formula & space group & system & theory & remark & result \\
\hline
Si(111), with one OH on each top Si atom & - & reaction O-H* + HfCl4 → O-HfCl3* + HCl (first ligand exchange), 1.15 nm² surface cell & r²SCAN+rVV10 & the saddle covers only part of the step & d(H–Cl) at the TS (bond formed) 1.84 Å; d(Hf–O) at the TS (bond formed) 2.27 Å; R(O-H) in the transition-state geometry, bond broken 1.01 Å; R(Hf-Cl) in the transition-state geometry, bond broken 2.82 Å; lower limit of the transition-state imaginary frequency 38 cm-1 \\
methylated a-SiO$_{2}$ slab modeling SiOCH, bearing 2.8 Si-CH$_{3}$ groups and 1.4 OH groups per nm² & - & MoO2Cl2 adsorbed on a full inhibitor layer of (dimethylamino)trimethylsilane (bound by SiMe3(NMe2) + H* → SiC3H9* + C2H7N; 0.7 per nm²), surface cell area 1.45 nm², p = 10 Pa & transition-state theory on HSE06-D3(BJ)//r²SCAN+rVV10 & not checked against measurements; one patch of a glass that a learned potential made; the slab may have a lower form; with estimated vibrations & log10 of the equilibrium site occupancy (fraction of sites) by the intact molecule at 400 °C, neglecting reactions -8.4 \\
Co(cyclo[CCHCHCHCH])Cp adsorbed on Co(0001) & - & - & rev-vdW-DF2 & - & Bader net charge Q$_{ads}$ -0.47 e; ΔΦ upon adsorption (1 adsorbate per 1.33 nm²) -0.97 eV; maximum harmonic vibrational wavenumber of the adsorbate 3152 cm-1 \\
Ru(0001) (clean surface) & - & reaction HfCpCl3 → C5H4Cl3Hf* + H* (by C-H scission; HfCpCl3 = trichloro(cyclopentadienyl)hafnium) at a full inhibitor layer of butanethiol (bound by BuSH → C4H9S* + ½ H2; 5.7 per nm²), less one molecule per cell,, 1.57 nm² supercell & r²SCAN+rVV10 & an unconfirmed saddle & Bader charge of the reacting Ru atom at the transition state 0.10 e; Bader charge of the reacting C atom at the transition state -0.21 e; Bader charge of the reacting H atom at the transition state -0.01 e \\
4H-carborundum & - & diffusion of the Ge$_{Si}$-v$_{Si}$ complex, path: the lowest for long-range travel, charge 0 & PBEsol & a rival form or path lies close; the pair may not be bound; the supercell may bias an open shell's anisotropy; not checked against measurements & lowest principal value of the migration dipole tensor, P$_{saddle}$ − ⟨P$_{ground}$⟩ with the ground state averaged over its orientations (positive when it dilates the lattice) 4.8 eV; second-largest eigenvalue of the migration dipole tensor P$_{sad}$ − ⟨P$_{gs}$⟩, ground state averaged over its orientations, positive sign for dilation 6.4 eV; highest principal value of the activation elastic dipole tensor (saddle point minus orientation-averaged ground state, positive for expansion) 30.1 eV \\
cleavage of the CN–F bond in gas-phase FCN & - & parent molecule: cyanogen fluoride & PBE0-D3(BJ)//ωB97X-D3(BJ) & not checked against measurements & D_0 5.41 eV \\
the gas-phase abstraction TiI4 + CH3 → TiI3 + CH3I & - & - & transition-state theory with Eckart tunneling on ωB97M-V//ωB97X-D3(BJ) & not checked against measurements & log10 k$_{HPL}$ at 100 °C (k in cm³/molecule/s) -16.4; log10 k$_{HPL}$ at 200 °C (k in cm³/molecule/s) -15.6; log10 k$_{HPL}$ at 300 °C (k in cm³/molecule/s) -15.0; log10 k$_{HPL}$ at 400 °C (k in cm³/molecule/s) -14.6 \\
ruthenium interstitial in amorphous GeSe$_{2}$ & - & E$_{F}$ = E$_{CBM}$ − E$_{g}$/2 & r²SCAN+rVV10 on r²SCAN geometries & not checked against measurements; a learned potential made the glass; the guest binds to a flaw of the glass in some cells & thermodynamically stable charge state 0.00 e \\
atomic Cl adsorbed on bare α-MoO3(010) & - & coverage 0.77 per nm² & r²SCAN+rVV10 & not checked against measurements & adsorption energy (negative if bound) -0.22 eV; adsorption energy with respect to 1/2 Cl$_{2}$(g) 1.09 eV \\
Rh2 cluster on freestanding monolayer MoS$_{2}$ with one in 16 top S atoms missing & - & lowest-energy geometry found, no chemical reaction with the support & r²SCAN+rVV10 & this method missed its lab check & energy per atom relative to the bulk metal 1.67 eV; binding energy per atom relative to free atoms (positive = bound) 4.12 eV \\
wurtzite GaN & P63mc & Si on N's site, charge 0, spin 1/2, about C1 symmetry, nucleus: Ga with 3 N at 1.95 Å and 1 Si at 2.22 Å, 2.22 Å from the atom with the most spin & r²SCAN on HSE06 geometries & the isotropic part lacks core polarization; in a test radical the isotropic part was over 25% off the all-electron value & A$_{iso}$(⁶⁹Ga) -56.5 MHz; axial hyperfine coupling constant b of ⁶⁹Ga (with A∥ = a + 2b) -2.44 MHz \\
reaction MoO$_{2}$(NH$_{2}$)(g) + e⁻ → MoO$_{2}$⁺(g) + NH$_{2}$(g) + 2e⁻ & - & - & r²SCAN-D4//ωB97X-D3(BJ) & not checked against measurements & 0 K thermochemical threshold energy 12.77 eV \\
bismuth interstitial in amorphous Al$_{2}$O$_{3}$ & - & E$_{F}$ = E$_{CBM}$ − E$_{g}$/2 & PBEsol on r²SCAN geometries & not checked against measurements; a learned potential made the glass & thermodynamically stable charge state 1 e \\
the aqueous cleavage of the Ge-Ge bond of GeHF2-GeH3 (a cluster model of germanium) by F⁻ & - & 3 further explicit waters, etchant at 1 mol/L, associative path & ωB97M-V/SMD//B3LYP-D4 & this method missed its lab check & reactant complex (RC) electronic energy relative to infinitely separated reactants -28.0 kJ mol⁻¹; ΔE$_{el}$ (separated reactants → INT1 adduct) -63.2 kJ mol⁻¹; TS2 electronic energy referenced to the free reactants (Ge-O bond-forming step) -6.7 kJ mol⁻¹; relative electronic energy of the second intermediate (adduct, separated reactants set to zero) -16.0 kJ mol⁻¹; electronic energy of the third transition state relative to the separated reactants (Ge-Ge breaks) 62.5 kJ/mol; electronic energy of the third intermediate relative to the separated reactants (with the bond broken and a new group on the center) 45.6 kJ/mol \\
monoclinic arsenic(III) selenide & - & nitrogen at the selenium position, 4e site, 2-fold As coordination, ⟨d⟩ = 2.41 Å & DD-RSH-CAM & - & nearest-neighbour N–As distance, charge state +1 1.88 Å; off-center displacement of N (charge state +1) 1.15 Å; nearest-neighbour N–As distance, charge state -1 1.75 Å; off-center displacement of N (charge state -1) 0.55 Å \\
β-Si$_{3}$N$_{4}$(0001) with surface group densities of 6.0 nm⁻² for NH$_{2}$ and 6.0 nm⁻² for NH & - & etch step (*N)2(*NH)SiF + HCl(g) + NH3(g) → (*N)2SiClF···*NH2 + NH3(g) (HCl adding across the Si-N back bond (to *NH), with NH3 as the proton's relay), 1.50 nm² surface cell & HSE06-D3(BJ)//r²SCAN+rVV10 with a ωB97M-V cluster correction & not checked against measurements & ΔE (separated reactants → separated products) 0.81 eV; reaction energy ΔE$_{r}$ (free reactants to adsorbed products, desorption excluded) 0.40 eV; desorption energy of the gas-phase product 0.41 eV \\
a-GaZnO (Ga:Zn = 1:2) & - & H atom (of a hydroxyl; nearest O at 1.010 and 1.58 Å; its O has Ga at 1.85 Å (which has 4 O), Zn at 1.97 Å (4 O)) at interstitial H (charge -1; as a hydroxyl; nearest metals Zn at 2.4 Å, Ga at 2.4 Å, Zn at 2.4 Å, Zn at 2.7 Å and Zn at 2.7 Å) & r2SCAN & such values missed their lab check, which had only other elements; a learned potential made the glass; metals trap two of the electrons, and in HSE06 such forms are almost never as stable as charge +1 & ²H quadrupolar coupling constant (C_Q) 0.165 MHz; η$_{Q}$ 0.10 \\
O interstitial in amorphous Ga-Zn-O (Ga:Zn = 1:5) & - & site that at defect charge 0 hosts a peroxo group, with three O–Zn bonds of 2.01, 2.05 and 2.08 Å from one O and two of 2.00 and 2.14 Å from the other & HSE06 & a learned potential made the glass; not checked against measurements, and a related check on crystals missed; a single hole may be bound too weakly; one site in one model; includes a lasting rearrangement of the glass; a lower form of another sort isn't counted & (-1/-2) charge transition level below the CBM 1.78 eV; (-1/-2) charge transition level above the VBM 0.79 eV \\
the gas-phase reaction vtms → Si(CH2)(CH3)(CHCH2) + CH4 & - & vtms: vinyltrimethylsilane, SiC5H12 & optB88-vdW//PBE0-D3(BJ) & the same calculation in ωB97M-V missed its lab check on main-group barriers & activation enthalpy ΔH‡ at 298 K, one step 344.3 kJ mol⁻¹ \\
5-layer stack of BN in Ab Ca Ab Bc Ca stacking & - & atomic planes listed from the bottom, A/B/C for anions and a/b/c for cations & rev-vdW-DF2 & not checked against measurements & separation of the closest atomic planes of layers 1 and 2 (numbered bottom to top) 3.269 Å; separation of the closest atomic planes of layers 2 and 3 (numbered bottom to top) 3.259 Å; separation of the closest atomic planes of layers 3 and 4 (numbered bottom to top) 3.261 Å; separation of the closest atomic planes of layers 4 and 5 (numbered bottom to top) 3.272 Å \\
polar orthorhombic (Pca21) Hf0.5Zr0.5O2 with Ce on 6.25% of the cation sites & - & (111) film at 0% biaxial strain, one quasi-random Hf15Zr15Ce2O64 cell, lowest unconstrained path found for polarization reversal in 32 formula units & HSE06 on r²SCAN+rVV10 geometries & not checked against measurements & polarization switching barrier 47.1 meV per formula unit \\
TiO$_{2}$:Ga,H (rutile, 1 Ga_Ti + 1 H_i in 8 f.u.) & - & most stable configuration found, fully relaxed cell, P1 symmetry, parent rutile axes a ≤ b, monodomain response at 0 K and fixed strain & PBEsol & the same calculation in r2SCAN+rVV10 missed its lab check; a very soft mode makes the permittivity uncertain along one axis; the cell is polar, so this may be a frozen ferroelectric's response; undoped rutile TiO2 comes out much too soft & average static permittivity ⟨ε$_{s}$⟩ 283; total (electronic + ionic) dielectric constant along a 306; static dielectric constant along b 328; ε$_{c}$(0) 214 \\
gas-phase reaction CF3CHCHC(CF3)O → CF3CHCHCO + CF3 & - & - & ωB97M(2)//PBE0-D3(BJ) & not checked against measurements & enthalpy change for the reaction at 298 K 333.4 kJ mol⁻¹ \\
surface reaction CH$_{2}$CHCH* → CHCHCH* + H* on the Si-terminated IrSi(011) surface (axes b < a < c) & - & - & harmonic transition-state theory on rev-vdW-DF2 & this method missed its lab check on barriers & decadic logarithm of the forward rate coefficient in s⁻¹ at 200 °C 7.7; decadic logarithm of the forward rate coefficient in s⁻¹ at 300 °C 8.6; decadic logarithm of the forward rate coefficient in s⁻¹ at 400 °C 9.3; common logarithm of the rate constant of the back reaction in s⁻¹ per site, at 300 °C and unit coverages 8.9 \\
ZrF$_{4}$(100) in the β phase & - & reaction Zr* + 4 F* + 2 pyridine(g) → Zr vacancy + ZrF4(py)2(g) (py = pyridine) at a top Zr atom (originally bonded to 6 F), 1.54 nm² surface cell & r²SCAN+rVV10 & not checked against measurements & overall reaction energy per atom removed 1.30 eV \\
Ce-substituted Pca2₁ HfO$_{2}$, 6.25% of cation sites & - & (111)-oriented film at +2% biaxial strain, single Hf$_{30}$Ce$_{2}$O$_{64}$ special quasirandom structure, lowest unconstrained polarization-switching path found for 32 formula units & HSE06 on r²SCAN+rVV10 geometries & the saddle is unconfirmed & theoretical energy gap (at the transition state) 4.0 eV \\
YF + F⁻ channel of DEA to gaseous YF$_{2}$ & - & - & B2GP-PLYP-D3(BJ)//ωB97X-D3(BJ) & not checked against measurements & 0 K thermochemical threshold energy 2.91 eV \\
P42/nmc tetragonal HfO$_{2}$, Ca on 3.12% of cation sites, compensating O vacancies on 1.56% of O sites & - & Hf$_{31}$CaO$_{63}$ SQS supercell, one configuration, matched to the polar phase's (111) plane at +2% biaxial strain, own lowest-energy orientation & r²SCAN+rVV10 & this method missed its lab check; the tetragonal cell is distorted, and is tetragonal only on average; linear only in small fields & average clamped static dielectric constant 30.1; zero-frequency out-of-plane permittivity, strain-clamped, with the fourfold axis roughly 55° from the film normal 24.2; minimum principal value of the static relative permittivity tensor at fixed strain 20.6; intermediate principal static dielectric constant (strain-clamped) 29.4; largest principal static dielectric constant at fixed strain 40.2 \\
gaseous SiBrI⁺ & - & doublet, cation of: bromoiodosilylene & ωB97X-D3(BJ) & - & net atomic charge of silicon in the Hirshfeld scheme 0.51 e; net atomic charge of bromine in the Hirshfeld scheme 0.18 e; net atomic charge of iodine in the Hirshfeld scheme 0.31 e; Hirshfeld spin population on the Si atom 0.59; Hirshfeld spin population on the Br atom 0.17; Hirshfeld spin population on the I atom 0.25 \\
bare Mo(110) & - & reaction Mo(MeCp)(CO)2(NO) → Mo(MeCp)(CO)2(NO)* (between the inhibitors; Mo(MeCp)(CO)2(NO) = dicarbonyl(methylcyclopentadienyl)(nitrosyl)molybdenum) at a full inhibitor layer of (dimethylamino)trimethylsilane (bound by SiMe3(NMe2) → SiC5H14N* + ½ H2; 2.0 per nm²), 1.54 nm² cell & optB88-vdW//r²SCAN+rVV10 & not checked against measurements; the inhibitors move aside, over an unknown barrier; the top may be a constrained point on the way into the layer & ΔE‡ relative to the separated reactants -0.30 eV; activation barrier relative to the adsorbed state 0.35 eV \\
gas-phase dissociative electron attachment e⁻ + V(O)Me3 → V(O)Me2 + CH3⁻ & - & - & PBE0-D3(BJ)//ωB97X-D3(BJ) & not checked against measurements & 0 K thermochemical threshold energy 2.41 eV \\
the reaction SiClF3* → SiClF2* + F* on Si-terminated PtSi(011) (axes b < a < c) & - & - & rev-vdW-DF2 & not checked against measurements & ΔE$_{r}$ (each adsorbed species calculated separately) -1.14 eV \\